GGA-PBEsol run on tetragonal CuNi2Ru2 (space group I4/mmm) finished: lowest optical phonon at the zone centre (negative if imaginary) = 131.5 cm⁻¹
DFT-LDA run on orthorhombic NiPdHf3Si3 (space group Amm2) finished: density of states within about 0.4 eV of the Fermi level = 0.435 states/eV per atom
GGA-PBEsol run on cubic CoFeVTi (space group F-43m), Nb-on-Ti substitution, 1 out of 8 finished: substitution energy = 0.90 eV
WC run on tetragonal Pt3Fe2Mo (space group P4/mmm) finished: magnetic moment = 1.13 μB/atom